DFT results

With RPBE, we obtain for an O vacancy near the SiO2/Si0.75Ge0.25(001) interface, with Si0.75Ge0.25 strained to Si (0.9 Å into the Si0.75Ge0.25 from interface 1, total charge 0, reaction: Si-Si + HCl → Si-Cl + H-Si) (remark: one path at one site in one model; an end point may not be fully relaxed; not checked against measurements) an initial-state energy relative to the isolated neutral site and gas-phase HCl of 1.32 eV and an energy of the final state with respect to the neutral site plus free HCl of 0.46 eV.